Compound & Symmetry & Functional & Cell volume per atom [Å3/atom] \\
\hline
KSi$_{3}$AsSe$_{5}$ & Cm & r²SCAN & 30.5 \\
iron chromium oxide FeCrO$_{3}$ & R$\bar{3}$ & r2SCAN+U & 9.9 \\